At the HSE12 level, tetragonal intermetallic ZrTiSn(001) surface (#129) (slab thickness = 7.7 Å) shows an average DOS within approximately ±0.2 eV of the Fermi level of 0.427 states/eV per atom.

According to DFT-HSE06, the (110) surface of Fe2NiAs (I-4) (12.9 Å film) has an average DOS within approximately ±0.2 eV of the Fermi level of 0.255 states/eV per atom, a spin polarization around the Fermi energy of 6.40 % and a largest atomic spin magnetic moment of 3.241 μB.

At the BEEF-vdW level, D011 NiAl3(001) surface (slab thickness = 9.6 Å) shows an average DOS within approximately ±0.2 eV of the Fermi level of 0.353 states/eV per atom.

At the DFT-HSE06 level, hexagonal intermetallic Sc3Pt2Ga3(10-10) surface (#189) (slab thickness = 12.2 Å) shows an average DOS within approximately ±0.2 eV of the Fermi level of 0.401 states/eV per atom.

According to r2SCAN+rVV10, orthorhombic titanium molybdenum germanide (Ti2MoGe6) (#21) has an average DOS within approximately ±0.2 eV of the Fermi level of 0.311 states/eV per atom.

According to r2SCAN+rVV10, a (100) slab of monoclinic cobalt vanadium sulfide (CoVS3) (#11) (slab thickness = 17.5 Å) (remark: doubtful: the average over energy may be far from the value at the Fermi level itself, and can even change the other way) has an average DOS within approximately ±0.2 eV of the Fermi level of 0.540 states/eV per atom.

At the r2SCAN+rVV10 level, triclinic intermetallic MnIr2Ni6(001) surface (#2) (slab thickness = 16.2 Å) (remark: not the ground state) shows an average DOS within approximately ±0.2 eV of the Fermi level of 0.906 states/eV per atom, a spin polarization around the Fermi energy of -41.03 % and a largest atomic spin magnetic moment of 3.524 μB.

According to r2SCAN+D3(BJ)-ATM, the (11-20) surface of BaGaAl (P-6m2) (13.3 Å film) has an average DOS within approximately ±0.2 eV of the Fermi level of 0.678 states/eV per atom.